Compound, Space group, System, Functional, Remark, Result
gaseous BMe2(NCO), -, name: (isocyanato)dimethylborane, ωB97M-V without VV10//ωB97X-D3(BJ), -, molecular dipole moment 2.09 D
bare Ru(0001) surface, -, "reaction Ru(chd)(CO)3 → Ru(chd)(CO)3* (between the inhibitors; Ru(chd)(CO)3 = tricarbonyl(1,3-cyclohexadiene)ruthenium) at a full inhibitor layer of 3-hexyne (bound by hexyne → C6H9* + ½ H2; 3.2 per nm²), less one molecule per cell,, A = 1.57 nm², P = 10 Pa", transition-state theory on optB88-vdW//r2SCAN+rVV10, "not checked against measurements; from a constrained structure, not a true saddle; other bonds change too; the inhibitors move aside, over an unknown barrier; the top may be a constrained point on the way into the layer; with estimated vibrations", "log k_b (base 10, backward reaction, s⁻¹) at 250 °C -7.5"
wurtzite GaN alloyed with Sb at 8.33% of the cation sites, -, "zero pressure, one Ga44Sb4N48 SQS", DFT (LDA), not checked against measurements, v_L along c at constant D 7.48 km s⁻¹
CH3N(CH)CH3 adsorbed on W(110), -, -, optB88-vdW//rev-vdW-DF2, the same calculation in rev-vdW-DF2 missed its lab check, formation energy w.r.t. CH4(g) + NH3(g) + H2(g) 1.57 eV
zincblende boron monophosphide, F-43m, tungsten replacing boron, DD-RSH-CAM, -, "maximum stable charge state, q_max 1 e; minimum stable charge q_min -1 e"
tetragonal BaTiO3, P4mm, "Mo on Ti's site, in the growth that favours it most, with chemical potentials relative to the elements of 0 eV for Mo and -3.85 eV for Ti", r2SCAN with HSE06 band edges, the perfect host is probably unstable at 0 K; not checked against measurements, defect formation energy at the valence band maximum (q = +2) -5.15 eV; defect formation energy at the valence band maximum (q = 0) 0.11 eV; defect formation energy at the valence band maximum (q = -1) 2.82 eV; energy of defect formation with the Fermi level at the gap centre -1.84 eV
aqueous cleavage of the Ge-Ge bond of Ge(GeH3)(OH)2-GeH3 (a cluster model of germanium) by HF with H3O⁺, -, "associative reaction path, 1 M etchant as a preformed complex, 3 added explicit waters", ωB97M-V/SMD//B3LYP-D4, this method missed its lab check; the change with temperature is unreliable; ωB97M-V's barriers for Ge and SiGe are far above those from measured etch rates, Gibbs energy of activation at 80 °C taken as the largest increase from the reactants or any preceding minimum on or off the reaction path 151.7 kJ/mol; log10 of the Eyring rate constant per bond (s⁻¹) at 80 °C and 1 M preassociated etchant -9.6
polar orthorhombic (Pca21) HfO2 with Nd on 6.25% of the cation sites and compensating vacancies on 1.56% of the O sites, -, "stress-free, one quasi-random Hf30Nd2O63 cell, uniform polarization reversal through the tetragonal structure", DFT (PBEsol), not checked against measurements; the tetragonal structure is distorted, "polarization switching barrier 51.1 meV per formula unit; end-point energy difference of the switching path (final minus initial) at fixed dopant arrangement 31.2 meV per formula unit; ferroelectric polarization P_s along c, half of the total reversal 2P_s 48.8 μC/cm2"